First-principles data

compound  symmetry  case  functional  remark  result
Y₃Fe₄Ga₄  I-43m  (001) facet, 10.9 Å film  GGA-PBEsol  doubtful  mean distance to the nearest neighbour 2.487 Å; distance between the film's outermost nuclei 9.993 Å; shortest distance between two atoms 2.194 Å
Cu₂InAlTe₄  I-4  (100) facet, 6.1 Å film  HSE  -  mean distance to the nearest neighbour 2.592 Å; distance between the film's outermost nuclei 5.854 Å; shortest distance between two atoms 2.487 Å
Y3Al  Pm-3m  (111) surface, 8.2 Å film  r²SCAN  -  mean distance to the nearest neighbour 3.267 Å; distance between the film's outermost nuclei 5.685 Å; shortest distance between two atoms 3.182 Å
Hf₅NbFe₄  P4/mmm  (101) facet, 9.2 Å film  GGA-PBEsol  doubtful  mean distance to the nearest neighbour 2.613 Å; distance between the film's outermost nuclei 8.453 Å